{"formula": "InAl₅", "sg": "No. 123", "case": "Si_Al (site 1 of 3), site fraction 1/20", "xc": "DFT (r2SCAN)", "remark": "doubtful", "substitution energy [eV]": 0.45}
{"formula": "ZrSnS2Te2", "sg": "P3m1", "case": "Fe substituting for Sn (next to 6 Te), 1 in 8", "xc": "rVV10", "substitution energy [eV]": -0.08}
{"formula": "γ2-Mn5Al8", "sg": "R3m", "case": "Mg substituting for Al (next to 9 Al and 3 Mn), 1 in 16", "xc": "MACE-MPA-0 (machine-learned potential)", "substitution energy [eV]": 1.05}
{"formula": "MoIr3", "sg": "P63/mmc", "case": "Mn substituting for Mo, 1 in 6", "xc": "DFT (r2SCAN)", "substitution energy [eV]": 0.08}
{"formula": "Ti2C", "sg": "I41/amd", "case": "V substituting for Ti, 1 in 16", "xc": "hybrid DFT (HSE06)", "substitution energy [eV]": 0.46}
{"formula": "BaRu2O8", "sg": "P-1", "case": "N substituting for O (site 3 of 3), 1 in 24", "xc": "r2SCAN+rVV10", "substitution energy [eV]": 2.42}
{"formula": "Tl₃TaS₄", "sg": "No. 217", "case": "Mo_Ta, site fraction 1/4", "xc": "DFT (LDA)", "remark": "doubtful: it includes the strain energy of another functional's geometry", "substitution energy [eV]": 2.09}
{"formula": "SrPtIn", "sg": "No. 157", "case": "Sn_In, site fraction 1/9", "xc": "DFT (r2SCAN)", "substitution energy [eV]": -0.09}
{"formula": "wolframite-type ScNbO₄", "case": "Hf_Nb, site fraction 1/4", "xc": "DFT-PBEsol", "substitution energy [eV]": 0.63}
{"formula": "Ga₂AlP₂As", "sg": "No. 156", "case": "S_P (site 3 of 4), site fraction 1/12", "xc": "DFT-PBEsol", "substitution energy [eV]": 0.48}
{"formula": "In₄GaN₅", "sg": "No. 160", "case": "O_N (site 5 of 5), site fraction 1/15", "xc": "MACE-MPA-0 (machine-learned potential)", "substitution energy [eV]": -2.79}
{"formula": "Sc₂Pt₅Ge", "sg": "No. 55", "case": "Zr_Sc, site fraction 1/8", "xc": "r2SCAN+D3(BJ)", "substitution energy [eV]": 0.81}